[r2SCAN] Ti₈ON₃ (space group Cmmm, orthorhombic): formation energy per atom = -1.58 eV/atom
[r2SCAN] neodymium cobalt oxide (Nd₅Co₂O₁₂) (space group C2/m, monoclinic) (remark: 4f moments left out; the magnetic order is undecided): magnetization M = 0.16 Bohr magnetons per atom
[r2SCAN] Ni4H (space group Pm-3m): mean atomic volume = 8.9 A^3/atom
[HSE06] Ca3MoO6 (space group R-3): magnetization M = 0.00 Bohr magnetons per atom